## WMoSeSTe2, ultrathin sheet
Stillinger-Weber (force field) results
E_mix (reference: WMoS2Te2 and WMoSe2Te2 sheets of the same type): 0.658 meV per atom